Simulation summary

PBEsol ΔSCF on r2SCAN+rVV10 geometries run on hydroxylated hexagonal La2O3(0001), with 10.0 OH per nm², Si atom (in H2ISi; bonded to 2 H and I, and to O of the surface) of reacted SiH2I2 (split into H2ISi (on O) and I (on La)), coverage 0.83 per nm² (remark: not checked against measurements; one of several forms of this termination; the surface is metastable, as it has a lower form; other products may be lower; a little less sure, as it converged slowly) finished: EB(Si 2p3/2) − EB(Si 2p3/2, Si bonded to 2 H and 2 I in SiH2I2 gas) = -3.09 eV
PBEsol ΔSCF on r2SCAN+rVV10 geometries run on clean Ge(100)-p(2×2) surface with asymmetric dimers, Si atom (in SiH3; bonded to 3 H, and to Ge of the surface) of reacted SiH3Cl (split into SiH3 (on Ge) and Cl (on Ge)), surface coverage 0.78 nm⁻² (remark: not checked against measurements; other products may be lower) finished: Si 2p3/2 CLS (reference: Si bonded to 3 H and Cl in SiH3Cl gas) = -3.16 eV
PBEsol ΔSCF on r2SCAN+rVV10 geometries run on pristine (0001) facet of α-phase Al2O3, Si atom (bonded to 2 H, and to O and Al of the surface) of intact adsorbed SiH2, surface coverage 0.73 nm⁻² (remark: not checked against measurements; at best metastable, as a reacted form is lower) finished: Si 2p3/2 binding energy shift relative to Si bonded to 2 H in gas-phase SiH2 = -3.02 eV
PBEsol ΔSCF on r2SCAN+rVV10 geometries run on bare Al(111) surface, Si atom (in SiH3; bonded to 3 H, and to Al of the surface) of the adsorbed product of the step SiH4 → SiH3* + H*, surface coverage 0.91 nm⁻² (remark: not checked against measurements; the product may have lower forms) finished: work-function-corrected Si 2p3/2 binding energy shift vs. Si with 4 bonded H neighbours in SiH4 vapour (Φ of the adsorbate-free surface added) = -3.67 eV
PBEsol ΔSCF on r2SCAN+rVV10 geometries run on bare Cu(111) surface, Si atom (in BrH2Si; bonded to 2 H and Br, and to 3 Cu of the surface) of reacted SiH2Br2 (split into BrH2Si (on Cu) and Br (on Cu)), surface coverage 1.14 nm⁻² (remark: not checked against measurements; other products may be lower) finished: EB(Si 2p3/2) + Φ(adsorbate-free surface) − EB(Si 2p3/2, Si bonded to 2 H and 2 Br in SiH2Br2 gas) = -3.24 eV
PBEsol ΔSCF on r2SCAN+rVV10 geometries run on clean a-HfO2 slab, Si atom (in C3H9Si; bonded to 3 C, and to O of the surface) of reacted SiMe3Cl (split into C3H9Si (on O) and Cl (on Hf)), surface coverage 0.84 nm⁻² (remark: not checked against measurements; one small patch, and a learned potential made the glass; other products may be lower) finished: Si 2p3/2 XPS chemical shift vs. Si bonded to 3 C and one Cl in gas-phase TMCS = -0.97 eV
HSE06 ΔSCF on r2SCAN+rVV10 geometries run on Si(100)-(2×1), with one NH2 and one H on each dimer, and every NH2 on the same side of the row, Si atom (in H2ISi; bonded to 2 H and I, and to N of the surface) of reacted SiH2I2 (split into H2ISi (on N) and I (with no bond to the surface)), coverage 0.85 per nm² (remark: not checked against measurements; other products may be lower) finished: EB(Si 2p3/2) − EB(Si 2p3/2, Si bonded to 2 H and 2 I in SiH2I2 gas) = -1.64 eV
PBEsol ΔSCF on r2SCAN+rVV10 geometries run on α-cristobalite SiO2(101) with 4.9 single silanols per nm², Si atom (in Cl2Si; bonded to 2 Cl, and to 2 O of the surface) of the adsorbed product of the step O-H* + O-SiCl3* → (O)2SiCl2* + HCl (earlier: SiCl4 binds at O-H and loses Cl as HCl), coverage 0.61 per nm² (remark: not checked against measurements; the product may have lower forms) finished: Si 2p3/2 binding energy shift relative to Si bonded to 4 Cl in gas-phase SiCl4 = -0.59 eV
PBEsol ΔSCF on r2SCAN+rVV10 geometries run on bare InP(110) surface, Si atom (in Cl2HSi; bonded to H and 2 Cl, and to P of the surface) of reacted SiHCl3 (split into Cl2HSi (on P) and Cl (on In)), surface coverage 0.68 nm⁻² (remark: not checked against measurements; other products may be lower) finished: Si 2p3/2 core-level binding energy shift ΔEB referenced to Si coordinated by H and 3 Cl in the free SiHCl3 molecule = -2.30 eV
PBEsol ΔSCF on r2SCAN+rVV10 geometries run on bare NiSi(010), in the setting Pnma, whose b is the shortest axis, Si atom (bonded to 2 H and 2 N, and to 2 Ni of the surface) of intact adsorbed SiH2(NEt2)2, coverage 0.44 per nm² (remark: not checked against measurements; the thin slab distorts; the surface is metastable, as it has a lower form) finished: core-level Si 2p3/2 binding-energy shift (relative to Si bonded to 2 H and 2 N in gaseous SiH2(NEt2)2, after adding the adsorbate-free surface's work function) = -0.30 eV
HSE06 ΔSCF on r2SCAN+rVV10 geometries run on Cl/Si0.5Ge0.5(100)-(2×1) with two Cl per dimer, one on each atom, Si atom (in C6H16NSi; bonded to 2 H and N, and to Cl of the surface) of reacted SiH3(NiPr2) (split into C6H16ClNSi (with Cl from the slab, with no bond to the surface) and H (on Ge)), surface coverage 0.82 nm⁻² (remark: not checked against measurements; one random arrangement of the alloy; other products may be lower) finished: Si 2p3/2 CLS (reference: Si bonded to 3 H and N in SiH3(NiPr2) gas) = 0.02 eV
r2SCAN ΔSCF on r2SCAN+rVV10 geometries run on bare Co(0001) surface, Si atom (in SiH; bonded to H, and to 3 Co of the surface) of the adsorbed product of the step SiH3* → SiH2* + H* (earlier: SiH4 dissociates at its bond to H), surface coverage 1.19 nm⁻² (remark: not checked against measurements; the product may have lower forms) finished: work-function-corrected Si 2p3/2 binding energy shift vs. Si with 4 bonded H neighbours in SiH4 vapour (Φ of the adsorbate-free surface added) = -2.82 eV, initial-state Si 2p3/2 binding energy shift (vs. Si bound to 4 H in gaseous SiH4, work function of the adsorbate-free surface added) = 1.31 eV, final-state (FS) term of the Si 2p3/2 CLS (ref. Si bound to 4 H in SiH4 gas, adsorbate-free surface WF added) = -4.13 eV
RPBE ΔSCF on r2SCAN+rVV10 geometries run on O(2×2)/Ru(0001) surface with hcp-site O at 1/4 ML coverage, Si atom (in Cl3Si; bonded to 3 Cl, and to O of the surface) of the adsorbed product of the step Si2Cl6 → SiCl3* + SiCl3* (SiCl3 = trichlorosilyl), surface coverage 0.99 nm⁻² (remark: not checked against measurements; the product may have lower forms) finished: Si 2p3/2 CLS (reference: Si bonded to 3 Cl and Si in Si2Cl6 gas, adsorbate-free surface WF added) = -1.69 eV
HSE06 ΔSCF on r2SCAN+rVV10 geometries run on hydroxylated anatase TiO2(001) surface (4.7 terminal OH/nm²), Si atom (in Cl5Si2; bonded to 2 Cl and Si, and to O of the surface) of the adsorbed product of the step O-H* + Si2Cl6 → O-Si(SiCl3)Cl2* + HCl (SiCl3 = trichlorosilyl), surface coverage 0.78 nm⁻² (remark: not checked against measurements; the real surface's full reconstruction is left out; the product may have lower forms) finished: Si 2p3/2 core-level shift (CLS) from the line of Si with bonds to 3 Cl and to Si in gas-phase Si2Cl6 = -1.41 eV
r2SCAN ΔSCF on r2SCAN+rVV10 geometries run on bare β-Si3N4(0001), Si atom (in H6NSi3; bonded to 2 H and N, and to N of the surface; Si-N 1.72 Å, Si-surface N 1.69 Å) of reacted trisilylamine (split into H6NSi3 (on N and Si) and 3 × H (on Si)), coverage 0.67 per nm² (remark: not checked against measurements; the surface is metastable, as it has a lower form; other products may be lower) finished: Si 2p3/2 CLS (reference: Si bonded to 3 H and N in SiH3(NSi2H6) gas) = 0.73 eV, ground-state (initial-state) contribution to the Si 2p3/2 CLS relative to Si bonded to 3 H and N in gas-phase SiH3(NSi2H6) = 2.49 eV, final-state part of the Si 2p3/2 binding-energy shift vs. Si bonded to 3 H and N in gas-phase SiH3(NSi2H6) = -1.76 eV
RPBE ΔSCF on r2SCAN+rVV10 geometries run on Ir(111) with one fcc-bound O atom per four top-layer Ir atoms (2×2 periodicity), Si atom (in C2H6ClSi; bonded to 2 C and Cl, and to O of the surface) of reacted SiMe2Cl2 (split into C2H6ClSi (on Ir and O) and Cl (on Ir)), surface coverage 0.98 nm⁻² (remark: not checked against measurements; other products may be lower) finished: core-level Si 2p3/2 binding-energy shift (relative to Si bonded to 2 C and 2 Cl in gaseous SiMe2Cl2, after adding the adsorbate-free surface's work function) = -1.77 eV
r2SCAN ΔSCF on r2SCAN+rVV10 geometries run on hydroxylated m-ZrO2(-111) slab with 4.5 bridge-bonded OH per nm² of surface, Si atom (bonded to 4 F, and to 2 O of the surface) of intact adsorbed SiF4, surface coverage 0.75 nm⁻² (remark: not checked against measurements; a bond of the surface opens) finished: Si 2p3/2 binding energy shift relative to Si bonded to 4 F in gas-phase SiF4 = -3.91 eV, Si 2p3/2 binding-energy shift excluding final-state relaxation, relative to Si coordinated to 4 F in gaseous SiF4 = -1.60 eV, final-state component ΔE_final of the Si 2p3/2 shift from Si bonded to 4 F in SiF4 gas = -2.31 eV
HSE06 ΔSCF on r2SCAN+rVV10 geometries run on bare GaN(10-10), Si atom (in C2H7Si; bonded to H and 2 C, and to N of the surface) of reacted SiHMe3 (split into C2H7Si (on N) and CH3 (on Ga)), coverage 1.01 per nm² (remark: not checked against measurements; other products may be lower) finished: core-level Si 2p3/2 binding-energy shift (relative to Si bonded to H and 3 C in gaseous SiHMe3) = 0.12 eV
HSE06 ΔSCF on r2SCAN+rVV10 geometries run on bare In0.5Ga0.5As(110) surface, Si atom (in H2ISi; bonded to 2 H and I, and to As of the surface) of reacted SiH2I2 (split into H2ISi (on As) and I (on In)), surface coverage 0.69 nm⁻² (remark: not checked against measurements; the alloy is an ordered stand-in; other products may be lower) finished: EB(Si 2p3/2) − EB(Si 2p3/2, Si bonded to 2 H and 2 I in SiH2I2 gas) = -2.03 eV
r2SCAN ΔSCF on r2SCAN+rVV10 geometries run on bare Cu2O(111) surface, Si atom (in SiH3; bonded to 3 H, and to O and 2 Cu of the surface) of reacted Si2H6 (split into SiH3 (on Cu and O) and SiH3 (on Cu)), surface coverage 0.81 nm⁻² (remark: not checked against measurements; another termination may be more stable; the surface is metastable, as it has a lower form; includes a rearrangement of the slab; other products may be lower) finished: Si 2p3/2 core-level shift (CLS) from the line of Si with bonds to 3 H and to Si in gas-phase Si2H6 = 0.08 eV, Si 2p3/2 chemical shift in the initial-state approximation, referenced to silicon bonded to 3 H and one Si in the free Si2H6 molecule = 2.13 eV, core-hole screening contribution to the Si 2p3/2 binding energy shift with respect to Si bound to 3 H and another Si in gaseous Si2H6 = -2.05 eV
r2SCAN ΔSCF on r2SCAN+rVV10 geometries run on fluorinated β-Ga2O3(010) surface carrying 2.9 terminal plus 8.7 bridging F per nm², Si atom (in C3H9Si; bonded to 3 C, and to F of the surface) of reacted SiMe3Cl (split into C3H9Si (on F) and Cl (on Ga)), surface coverage 0.73 nm⁻² (remark: not checked against measurements; the surface is metastable, as it has a lower form; other products may be lower) finished: Si 2p3/2 XPS chemical shift vs. Si bonded to 3 C and one Cl in gas-phase TMCS = 0.58 eV, ΔBE_initial(Si 2p3/2) vs. Si bonded to 3 C and Cl in gas-phase SiMe3Cl = 1.13 eV, ΔBE_FS(Si 2p3/2) vs. Si bonded to 3 C and Cl in gas-phase (CH3)3SiCl = -0.55 eV